Calculated properties

1. MoCoZn2 (P4/mmm), +2.25% shear strain between [001] and [110]: MACE-MPA-0 (machine-learned potential) elastic strain energy 1.970 meV per atom, τ 2.059 GPa
2. CdZn3S3Se (Pm, no. 6), biaxially strained by +1% in the (001) plane: PET-MAD-S 1.6 (machine-learned potential) elastic strain energy 1.499 meV per atom, average in-plane stress (tensile positive) 1.099 GPa
3. SnSi7C8 (P3m1, no. 156), biaxially strained by +0.8% in the (0001) plane: GFN1-xTB (tight binding) elastic strain energy 2.230 meV per atom, average in-plane stress (tensile positive) 3.830 GPa
4. TlGaSSe (P-6m2), +2% uniaxial strain along [11-20]: rVV10 elastic strain energy 1.851 meV per atom, uniaxial stress σ (positive in tension) 0.957 GPa
5. NbMoNi4Al2 (P4/mmm, no. 123), strained +1.5% in shear between [001] and [100]: PET-OMat-S (machine-learned potential) elastic strain energy 0.691 meV per atom, τ 1.134 GPa
6. WTi4C5 (R-3m, no. 166), biaxially strained by +3% in the (10-10) plane: GFN1-xTB (tight binding) elastic strain energy 25.01 meV per atom, average in-plane stress (tensile positive) 13.31 GPa
7. La2ScInO6 (P21/c, no. 14), biaxially strained by +1.2% in the (001) plane: MACE-MPA-0 (machine-learned potential) elastic strain energy 3.040 meV per atom, average in-plane stress (tensile positive) 2.876 GPa
8. Cs2NaInCl6 (Fm-3m), +1.6% biaxial strain in the (001) plane: optB88-vdW elastic strain energy 2.393 meV per atom, average in-plane stress (tensile positive) 0.773 GPa
9. HfSnS2Se2 (P3m1, no. 156), biaxially strained by -2.4% in the (0001) plane: DFT (LDA) elastic strain energy 13.75 meV per atom, average in-plane stress (tensile positive) -4.075 GPa
10. WMoTe4 (P-6m2), +3% biaxial strain in the (0001) plane, other dimensions held: optB88-vdW elastic strain energy 21.53 meV per atom, average in-plane stress (tensile positive) 3.953 GPa
11. Co3NiSi8 (Pm-3m, no. 221), uniaxially strained by +1.6% along [001]: GFN1-xTB (tight binding) elastic strain energy 0.252 meV per atom, uniaxial stress σ (positive in tension) 0.365 GPa
12. WCr3O12 (Pm), +3.6% biaxial strain in the (001) plane, other dimensions held: rev-vdW-DF2 elastic strain energy 9.996 meV per atom, average in-plane stress (tensile positive) 3.760 GPa
13. Ga3AlN4 (Cm), +2.4% uniaxial strain along [001]: GFN1-xTB (tight binding) elastic strain energy 3.252 meV per atom, uniaxial stress σ (positive in tension) 3.382 GPa
14. Hf3TiN4 (C2/m, no. 12), biaxially strained by +0.75% in the (010) plane: PET-OMat-S (machine-learned potential) elastic strain energy 1.798 meV per atom, average in-plane stress (tensile positive) 3.400 GPa
15. GaSe (I4/mcm, no. 140), uniaxially strained by -1.2% along [110]: DFT (PBEsol) elastic strain energy 0.606 meV per atom, uniaxial stress σ (positive in tension) -0.625 GPa
16. HfZrO4 (Pc), +0.5% biaxial strain in the (001) plane: PET-OMat-S (machine-learned potential) elastic strain energy 0.786 meV per atom, average in-plane stress (tensile positive) 2.186 GPa
17. sphalerite ZnTe, biaxially strained by +2% in the (001) plane: DFT (r2SCAN) elastic strain energy 4.635 meV per atom, average in-plane stress (tensile positive) 1.248 GPa
18. Mg4AlNbO8 (I-4, no. 82), strained +2.25% in shear between [001] and [100]: MACE-MPA-0+D3(BJ) (machine-learned potential) elastic strain energy 0.936 meV per atom, τ 1.044 GPa
19. Ga2AlAs3 (P3m1), +2.4% biaxial strain in the (0001) plane, other dimensions held: DFT (PBEsol) elastic strain energy 13.61 meV per atom, average in-plane stress (tensile positive) 3.791 GPa
20. beta-Si3N4, uniaxially strained by +0.75% along [0001]: DFT (PBE) elastic strain energy 0.852 meV per atom, uniaxial stress σ (positive in tension) 3.566 GPa
21. NbP (I41md), +1% biaxial strain in the (001) plane, other dimensions held: DFT (PBEsol) elastic strain energy 4.923 meV per atom, average in-plane stress (tensile positive) 4.967 GPa
22. Mo4SSe7 (Pm, no. 6), uniaxially strained by +2% along [100]: CHGNet 0.3.0+D3(BJ) (machine-learned potential) elastic strain energy 2.918 meV per atom, uniaxial stress σ (positive in tension) 2.314 GPa
23. ferroelectric LiNbO3 (R3c), +2.4% biaxial strain in the (11-20) plane: DFT (PBE) elastic strain energy 7.722 meV per atom, average in-plane stress (tensile positive) 4.698 GPa
24. Ga2PSb (R3m, no. 160), (11-20) biaxial strain, ε∥ = -3.6%, ε⊥ = 0: DFT (PBE) elastic strain energy 32.25 meV per atom, average in-plane stress (tensile positive) -5.944 GPa
25. AlBN2 (P3m1, no. 156), biaxially strained by -1% in the (0001) plane: PET-MAD-S 1.6 (machine-learned potential) elastic strain energy 3.102 meV per atom, average in-plane stress (tensile positive) -6.180 GPa
26. ε-FeSi, uniaxial strain ∥ [001]: -3%, transverse dimensions constant: SevenNet-0 (machine-learned potential) elastic strain energy 8.239 meV per atom, uniaxial stress σ (positive in tension) -8.761 GPa
27. HgZn3Se2Te2 (Pmm2), -0.5% biaxial strain in the (001) plane: DFT (r2SCAN) elastic strain energy 0.301 meV per atom, average in-plane stress (tensile positive) -0.319 GPa
28. HfZrN2 (P4mm), +1% biaxial strain in the (001) plane: DFT (PBEsol) (remark: doubtful) elastic strain energy 4.571 meV per atom
29. InAl2As3 (P3m1, no. 156), biaxially strained by -1% in the (0001) plane: DFT (PBEsol) elastic strain energy 2.320 meV per atom, average in-plane stress (tensile positive) -1.458 GPa
30. TaNbP2 (Imm2), +1.5% shear strain between [010] and [001]: DFT (PBE) elastic strain energy 1.083 meV per atom, τ 1.466 GPa
31. TaS2, freestanding sheet, biaxially strained in plane by +0.75%: PET-MAD-S 1.6 (machine-learned potential) elastic strain energy 0.823 meV per atom, mean in-plane 2D stress (positive = tensile) 0.526 N/m
32. NaCl-type CsI, biaxially strained by +3% in the (001) plane: PBE+D3(BJ) elastic strain energy 7.902 meV per atom, average in-plane stress (tensile positive) 0.666 GPa